Calculated properties

Calculations on TaRuCuPt3 (space group R3m) with HSE03 (remark: doubtful: it includes the strain energy of another functional's geometry) yield a mixing energy relative to TaRuCu4 and TaRuPt4 in the F-43m structure of -49.65 meV atom⁻¹.